formula	symmetry	theory	result	experiment
Cr8Ru16CuAl7	No. 225	r²SCAN	calculated density 9.09 g/cm^3; energy relative to the most stable decomposition products 50 meV per atom; atomisation energy per atom 5.20 eV atom⁻¹; density of states at the Fermi level 0.96 per eV per atom	-
Li3Cd4VS8	No. 81	r²SCAN	calculated density 3.52 g/cm^3; energy relative to the most stable decomposition products 48 meV per atom; atomisation energy per atom 3.31 eV atom⁻¹	-
LaGa2Al2	No. 139	r²SCAN	calculated density 5.44 g/cm^3; energy relative to the most stable decomposition products -17 meV per atom; atomisation energy per atom 3.91 eV atom⁻¹; density of states at the Fermi level 0.45 per eV per atom	-
SrFe2SiO5	No. 173	r²SCAN+U	calculated density 4.24 g/cm^3; energy relative to the most stable decomposition products 98 meV per atom	-
FeSi-type CoGe	-	r²SCAN	calculated density 9.05 g/cm^3; energy relative to the most stable decomposition products 84 meV per atom; atomisation energy per atom 4.32 eV atom⁻¹; density of states at the Fermi level 0.25 per eV per atom	CoGe (Ni3Sn4 type, C2/m): density = 8.24 g/cm³ (pycnometric)
Ba2Sb2Te3	R-3m	r²SCAN+rVV10	calculated density 4.95 g/cm^3; energy relative to the most stable decomposition products 127 meV per atom; atomisation energy per atom 3.60 eV atom⁻¹; density of states at the Fermi level 0.01 per eV per atom	-
Ti3B2	No. 63	r²SCAN	calculated density 4.44 g/cm^3; energy relative to the most stable decomposition products 120 meV per atom; atomisation energy per atom 5.88 eV atom⁻¹; density of states at the Fermi level 0.74 per eV per atom	-
Na2Ti8RuVO22	No. 1	r²SCAN+U	calculated density 4.18 g/cm^3; energy relative to the most stable decomposition products 118 meV per atom	-
Zr6SnSi2	P-6	r²SCAN	calculated density 6.39 g/cm^3; energy relative to the most stable decomposition products 31 meV per atom; atomisation energy per atom 5.91 eV atom⁻¹; density of states at the Fermi level 0.41 per eV per atom	-
Heusler Fe2TiSn	Fm-3m	r²SCAN	calculated density 8.01 g/cm^3; energy relative to the most stable decomposition products 69 meV per atom; atomisation energy per atom 4.43 eV atom⁻¹; density of states at the Fermi level 0.55 per eV per atom	-
Cu3AlP2	No. 160	r²SCAN+rVV10	calculated density 5.03 g/cm^3; energy relative to the most stable decomposition products 53 meV per atom; atomisation energy per atom 4.12 eV atom⁻¹; density of states at the Fermi level 0.17 per eV per atom	-
NbVO5	No. 84	r²SCAN	calculated density 4.27 g/cm^3; atomisation energy per atom 6.16 eV atom⁻¹	-
Ca2Si	No. 57	r²SCAN	calculated density 2.00 g/cm^3; energy relative to the most stable decomposition products 68 meV per atom; atomisation energy per atom 3.43 eV atom⁻¹	Ca2Si (PbCl2 type, Pnma): density = 2.17 g/cm³
BiSbF	No. 2	r²SCAN+rVV10	calculated density 7.90 g/cm^3; energy relative to the most stable decomposition products 53 meV per atom; atomisation energy per atom 3.22 eV atom⁻¹; density of states at the Fermi level 0.09 per eV per atom	-
Cs7(CN)Br6	No. 8	r²SCAN	calculated density 4.24 g/cm^3; energy relative to the most stable decomposition products 19 meV per atom; atomisation energy per atom 3.37 eV atom⁻¹	-
CsAuHg	No. 62	r²SCAN	calculated density 7.54 g/cm^3; energy relative to the most stable decomposition products 54 meV per atom; atomisation energy per atom 1.79 eV atom⁻¹	-
Ca3N2	No. 87	r²SCAN	calculated density 2.62 g/cm^3; atomisation energy per atom 3.95 eV atom⁻¹	Ca3N2 (cubic, Ia-3): density = 2.54 g/cm³
HfFeZn2	No. 156	r²SCAN	calculated density 10.07 g/cm^3; energy relative to the most stable decomposition products 63 meV per atom; atomisation energy per atom 3.66 eV atom⁻¹; density of states at the Fermi level 0.52 per eV per atom	-
SrSn2	No. 166	r²SCAN	calculated density 5.29 g/cm^3; energy relative to the most stable decomposition products 13 meV per atom; atomisation energy per atom 3.36 eV atom⁻¹; density of states at the Fermi level 0.12 per eV per atom	-
KTaS4	P31	r²SCAN	calculated density 2.62 g/cm^3; energy relative to the most stable decomposition products 56 meV per atom; atomisation energy per atom 4.48 eV atom⁻¹	-
CdOI2	C2/c	r²SCAN+rVV10	calculated density 5.25 g/cm^3; energy relative to the most stable decomposition products 50 meV per atom; atomisation energy per atom 2.41 eV atom⁻¹	-
Ta2Ir5Si	P-62m	GGA-PBEsol	calculated density 19.01 g/cm^3; density of states at the Fermi level 0.39 per eV per atom	-
hexagonal MnNiGa	No. 194	r²SCAN	calculated density 7.83 g/cm^3; energy relative to the most stable decomposition products -29 meV per atom; atomisation energy per atom 3.94 eV atom⁻¹; density of states at the Fermi level 0.39 per eV per atom	-
CoNi6Ga	R-3m	r²SCAN	calculated density 9.21 g/cm^3; energy relative to the most stable decomposition products 23 meV per atom; atomisation energy per atom 4.56 eV atom⁻¹; density of states at the Fermi level 0.83 per eV per atom	-